Calculated properties

Crystal; System; Functional; Remark; Result
pair of neutral Sc and Mn atoms in vacuum; lowest state found, E(AB) − E(A) − E(B); scalar-relativistic Hartree-Fock; not checked against measurements; "E_int at R = 1.1 Å 44.84 eV; E_int at R = 1.2 Å 30.49 eV; E_int at R = 1.3 Å 21.74 eV; E_int at R = 1.4 Å 15.65 eV; E_int at R = 1.5 Å 11.70 eV; E_int at R = 1.6 Å 8.907 eV"
an isolated pair of neutral Li and O atoms; lowest electronic state found, relative to the separate atoms; scalar-relativistic CCSD(T); not checked against measurements; "E_int at R = 1.2 Å -1.152 eV; E_int at R = 1.3 Å -2.305 eV"
pair of neutral Na and Sn atoms in vacuum; lowest state found, E(AB) − E(A) − E(B); scalar-relativistic PBE0; not checked against measurements; "E_int at R = 2 Å 1.565 eV; E_int at R = 2.2 Å 0.118 eV; E_int at R = 2.4 Å -0.664 eV"
pair of neutral Mn and Re atoms in vacuum; lowest state found, E(AB) − E(A) − E(B); scalar-relativistic LDA; not checked against measurements; "E_int at R = 0.7 Å 679.9 eV; E_int at R = 0.8 Å 376.2 eV; E_int at R = 0.9 Å 213.3 eV"
pair of neutral Ir and Bi atoms in vacuum; lowest state found, E(AB) − E(A) − E(B); scalar-relativistic LDA; not checked against measurements; "E_int at R = 1 Å 380.8 eV; E_int at R = 1.1 Å 242.6 eV"
pair of neutral Be and In atoms in vacuum; lowest state found, E(AB) − E(A) − E(B); scalar-relativistic r2SCAN; not checked against measurements; "E_int at R = 0.4 Å 793.9 eV; E_int at R = 0.45 Å 583.6 eV; E_int at R = 0.5 Å 442.1 eV; E_int at R = 0.6 Å 266.3 eV; E_int at R = 0.7 Å 160.7 eV; E_int at R = 0.8 Å 98.32 eV"
pair of neutral Mn and Ru atoms in vacuum; lowest state found, E(AB) − E(A) − E(B); scalar-relativistic ωB97M-V; not checked against measurements; E_int at R = 2 Å -0.458 eV
pair of neutral Cr and Te atoms in vacuum; lowest state found, E(AB) − E(A) − E(B); scalar-relativistic r2SCAN; not checked against measurements; "E_int at R = 0.7 Å 632.3 eV; E_int at R = 0.8 Å 394.9 eV; E_int at R = 0.9 Å 257.9 eV; E_int at R = 1 Å 170.3 eV; E_int at R = 1.1 Å 111.7 eV; E_int at R = 1.2 Å 73.23 eV"